Calculated properties

When Ru₂Co₃Si₁₀ [No. 166] (at 5 GPa) is calculated with PET-OMat-S (machine-learned potential), the mean atomic volume is 13.4 A^3/atom.